Computed values

Ag6 Au5 Zn1 (space group No. 71), (0 0 1) face, 12.0 Å film; BEEF-vdW; density of states within about 0.2 eV of the Fermi level 0.268 states/eV per atom
Ba1 Fe1 La1 Nb1 O6 (space group No. 82), S at the O position (6-fold site), 1 in 24; r2SCAN; lattice constant a 5.666 Å; lattice constant c 8.459 Å; mean distance from the doped site to its 2 nearest neighbours 2.341 Å; change in volume per atom 3.584 %